Q: What does DD-PBE0 on HSE06 geometries give for Mn on Ga's site next to interstitial N in wurtzite GaN (P63mc) (charge +1, spin 2, about Cs symmetry, nucleus: Ga with 4 N at 1.89 to 1.91 Å, 3.54 Å from the atom with the most spin) (remark: a state with opposed spins is lower; not HSE06's ground state)?
A: The quadrupole coupling eQVzz/h of ⁶⁹Ga is 36.0 MHz and the net spin on the atom (in its Voronoi cell) is -0.006 electrons.